DFT results

Task: estimate the HSE06 result for the Hf_Al-V_Al complex in α-Al2O3 (space group R-3c) (charge -3, spin 1/2, about C1 symmetry, nucleus: O with 3 Al at 1.84 to 1.91 Å and 1 Hf at 2.11 Å, 2.11 Å from the atom with the most spin).
Answer: ¹⁷O hyperfine coupling (Axx + Ayy + Azz)/3 2.29 MHz, A_dip(¹⁷O) (A∥ = A_iso + 2A_dip) -5.69 MHz, electric quadrupole interaction constant eQV_zz/h of O-17 2.66 MHz, asymmetry parameter η 0.85, integrated spin magnetization in the atom's Voronoi volume 0.072 electrons and l = 1 component of the spin population in the atom's PAW sphere 0.013 electrons

Q: What does r²SCAN give for an Os_Hf center in monoclinic HfO2 (space group P2_1/c) (charge -2, atom: O with 3 Hf at 2.12 to 2.23 Å and 1 Os at 2.33 Å, 2.3 Å from the defect)?
A: The ground-state Bader charge of O is -1.30 e and the Bader charge difference Δq of O (defective minus pristine crystal) is 0.05 e.

Task: estimate the HSE06-D3(BJ)//r²SCAN+rVV10 result for the reaction Zn* + F* + Al(CH3)3(g) → Zn(CH3)* + AlF(CH3)2(g) at a top Zn atom (originally bonded to 5 F) on ZnF2(101) facet (surface unit cell of 1.32 nm²) (remark: not checked against measurements).
Answer: reaction energy of the ligand's uptake -0.13 eV

Q: What does r²SCAN give for an O atom (bonded to 3 Ga at 1.89 to 1.94 Å) (the higher in coupling of 2 such) in amorphous ternary oxide containing gallium and zinc in a mole ratio of 5 to 1 (defect-free quenched configuration #6) (remark: such values missed their lab check; a learned potential made the glass)?
A: The ¹⁷O C_Q is 6.81 MHz and the electric field gradient asymmetry parameter is 0.41.